Computed values

- KAlO2 (Pbca), +0.8% biaxial strain in the (001) plane: r2SCAN electron band mass 0.43 m_e
- rhombohedral ZnSnO3 (R32, rhombohedral): SevenNet-l3i5 (machine-learned potential) V/N 11.9 Å3/atom
- monoclinic AgTaO3 (C2/m, monoclinic): PBEsol median ħω of optical transitions 6.445 eV
- orthorhombic Fe5Pt4Ni (Pmmm, orthorhombic): MACE-MPA-0 (machine-learned potential) ΔEf -0.19 eV/atom
- rhombohedral Na3VTe4 (R3m, rhombohedral), at 4.5 GPa: r2SCAN (remark: doubtful: the gap is so narrow that the bands may be crossed or inverted) computed minimum direct band gap 0.115 eV
- orthorhombic RuIr2Co (Pmmm, orthorhombic), FM configuration: MS0 (remark: doubtful) net magnetic moment μ 0.37 μB/atom
- B19 TiPd, uniaxial [100] strain of -1.2%: vdW-DF-cx density of states N(E) averaged over approximately EF ± 0.2 eV 1.180 states/eV per atom, ⟨vF⟩ 2.897 10⁵ m/s
- Ir3Ge7-type Mo3Sb7, uniaxial [001] strain of +1%: PET-OMat-S (machine-learned potential) V/N 22.6 Å3/atom